Calculated properties

Within a collision-limit estimate on r²SCAN-D4//PBE0-D3(BJ), the gas-phase reaction [InMe2(NH2)]2 → 2 InMe2(NH2) (remark: not checked against measurements) is found to have a log10(k∞,max/s⁻¹) at 200 °C of -1.8, a log10(k∞,max/s⁻¹) at 300 °C of 2.2 and a log10(k∞,max/s⁻¹) at 400 °C of 4.9.

the gas-phase reaction BaEt2 → BaEt + Et was studied in a collision-limit estimate on ωB97M(2)//PBE0-D3(BJ) (remark: not checked against measurements), where its log10(k∞,max/s⁻¹) at 200 °C equals -0.1, its log10(k∞,max/s⁻¹) at 300 °C equals 3.3 and its log10(k∞,max/s⁻¹) at 400 °C equals 5.7.

the gas-phase reaction GaCl2(NHtBu) → GaCl2 + NHtBu was studied in a collision-limit estimate on CCSD(T)//PBE0-D3(BJ) (remark: not checked against measurements), where its log10(k∞,max/s⁻¹) at 200 °C equals -19.3, its log10(k∞,max/s⁻¹) at 300 °C equals -12.5 and its log10(k∞,max/s⁻¹) at 400 °C equals -7.8.

the gas-phase reaction SiMe4 → SiMe3 + Me was studied in a collision-limit estimate on CCSD(T)//PBE0-D3(BJ) (remark: not checked against measurements), where its log10(k∞,max/s⁻¹) at 200 °C equals -23.2, its log10(k∞,max/s⁻¹) at 300 °C equals -15.9 and its log10(k∞,max/s⁻¹) at 400 °C equals -10.7.

Within a collision-limit estimate on CCSD(T)//PBE0-D3(BJ), the gas-phase reaction Si(NMe2)3(dmp) → Si(NMe2)3 + dmp (dmp: 3-dimethylaminopropyl) (remark: not checked against measurements) is found to have a log10(k∞,max/s⁻¹) at 200 °C of -19.6, a log10(k∞,max/s⁻¹) at 300 °C of -12.3 and a log10(k∞,max/s⁻¹) at 400 °C of -7.2.

the gas-phase reaction LaCl2I → LaCl2 + I was studied in a collision-limit estimate on PBE0-D3(BJ) (remark: not checked against measurements), where its log10(k∞,max/s⁻¹) at 200 °C equals -25.3, its log10(k∞,max/s⁻¹) at 300 °C equals -18.0 and its log10(k∞,max/s⁻¹) at 400 °C equals -13.0.

Within a collision-limit estimate on CCSD(T)//PBE0-D3(BJ), the gas-phase reaction SiF3(NHEt) → SiF3 + NHEt (remark: not checked against measurements) is found to have a log10(k∞,max/s⁻¹) at 200 °C of -33.2, a log10(k∞,max/s⁻¹) at 300 °C of -24.0 and a log10(k∞,max/s⁻¹) at 400 °C of -17.6.

Within a collision-limit estimate on ωB97M-V//PBE0-D3(BJ), the gas-phase reaction Ga(CH2SiMe3)Cl2 → GaCl2 + CH2SiMe3 (remark: not checked against measurements) is found to have a log10(k∞,max/s⁻¹) at 200 °C of -15.9, a log10(k∞,max/s⁻¹) at 300 °C of -9.6 and a log10(k∞,max/s⁻¹) at 400 °C of -5.3.

Within a collision-limit estimate on ωB97M(2)//PBE0-D3(BJ), the gas-phase reaction [Pb(OH)2]2 → 2 Pb(OH)2 (remark: not checked against measurements) is found to have a log10(k∞,max/s⁻¹) at 200 °C of 0.4, a log10(k∞,max/s⁻¹) at 300 °C of 3.6 and a log10(k∞,max/s⁻¹) at 400 °C of 5.9.

Within a collision-limit estimate on PBE0-D3(BJ), the gas-phase reaction AsH2(NEtMe) → AsH2 + NEtMe (remark: not checked against measurements) is found to have a log10(k∞,max/s⁻¹) at 200 °C of -4.3, a log10(k∞,max/s⁻¹) at 300 °C of -0.3 and a log10(k∞,max/s⁻¹) at 400 °C of 2.5.

the gas-phase reaction Ir(acac)(C4H6) → Ir(C4H6) + acac (C4H6: butadiene, acac: acetylacetonato) was studied in a collision-limit estimate on CCSD(T)//PBE0-D3(BJ) (remark: not checked against measurements), where its log10(k∞,max/s⁻¹) at 200 °C equals -33.9, its log10(k∞,max/s⁻¹) at 300 °C equals -24.2 and its log10(k∞,max/s⁻¹) at 400 °C equals -17.5.

Within a collision-limit estimate on ωB97M-V//PBE0-D3(BJ), the gas-phase reaction Cu(nacnac)(N2) → Cu(nacnac) + N2 (nacnac: N,N'-dimethyl-2,4-pentanediiminato) (remark: not checked against measurements) is found to have a log10(k∞,max/s⁻¹) at 200 °C of 12.6.